Computed values

- calcium lead ruthenium oxide CaPbRu$_{2}$O$_{6}$ (I$\bar{4}$2m): MACE-MPA-0 (machine-learned potential) lowest zone-centre optic mode frequency (negative when imaginary) -129.3 1/cm
- cubic CsO$_{4}$Cl: DFT (PBE) lowest zone-centre optic mode frequency (negative when imaginary) 23.12 1/cm, mean electronic dielectric constant ε$_{∞}$ 2.091, long-wavelength refractive index n$_{∞}$ averaged over polarisation directions 1.446, optical anisotropy Δn (n$_{e}$ − n$_{o}$) 0.000; vs experiment: CsO4Cl (Pnma): refractive index = 1.479 (at 589 nm)
- ordered In$_{0.5}$Ga$_{0.5}$Se, 2D sheet, +1.5% biaxial strain in its plane: PET-MAD-S 1.6+D3(BJ) (machine-learned potential) lowest zone-centre optic mode frequency (negative when imaginary) 42.83 1/cm
- MgTiO3 (I4/mcm): rigid-ion Morse (force field) lowest zone-centre optic mode frequency (negative when imaginary) -224.1 1/cm
- Ag-Co-Al compound Ag$_{2}$CoAl (P4/mmm), at 6 GPa: DFT (r2SCAN) lowest zone-centre optic mode frequency (negative when imaginary) 98.76 1/cm
- wurtzite ZnO (P63mc), +4.5% shear strain between [11-20] and [0001]: DFT (LDA) lowest zone-centre optic mode frequency (negative when imaginary) 93.80 1/cm
- tantalum mononitride (P6$_{3}$/mmc): DFT (r2SCAN) lowest zone-centre optic mode frequency (negative when imaginary) 120.2 1/cm
- rock-salt titanium mononitride (Fm$\bar{3}$m), +0.75% biaxial strain in the (001) plane: PET-OMat-S (machine-learned potential) lowest zone-centre optic mode frequency (negative when imaginary) 466.3 1/cm
- rubidium platinum germanide Rb$_{2}$PtGe$_{2}$ (P$\bar{3}$m1): DFT (LDA) lowest zone-centre optic mode frequency (negative when imaginary) 23.39 1/cm
- ordered In$_{0.5}$Ga$_{0.5}$As (P3m1): PBEsol+D3(BJ) lowest zone-centre optic mode frequency (negative when imaginary) 41.03 1/cm
- titanium monosilicide (Cmmm), +1.5% biaxial strain in the (001) plane: DFT (PBEsol) lowest zone-centre optic mode frequency (negative when imaginary) 144.2 1/cm
- CuPt-type In$_{0.5}$Ga$_{0.5}$P, at 0.5 GPa: GFN1-xTB (tight binding) lowest zone-centre optic mode frequency (negative when imaginary) 52.79 1/cm
- ordered In$_{0.5}$Ga$_{0.5}$P$_{0.5}$As$_{0.5}$ (P3m1), +2.25% uniaxial strain along [0001]: PET-OMAD-S (machine-learned potential) lowest zone-centre optic mode frequency (negative when imaginary) 52.28 1/cm
- CsLiMoSe4 (F-43m): DFT (PBEsol) lowest zone-centre optic mode frequency (negative when imaginary) -40.27 1/cm, optical anisotropy Δn (n$_{e}$ − n$_{o}$) 0.000
- TiWS$_{2}$Se$_{2}$ (Cm): GFN1-xTB (tight binding) lowest zone-centre optic mode frequency (negative when imaginary) 106.3 1/cm
- cassiterite (stannic oxide): RPBE lowest zone-centre optic mode frequency (negative when imaginary) 84.49 1/cm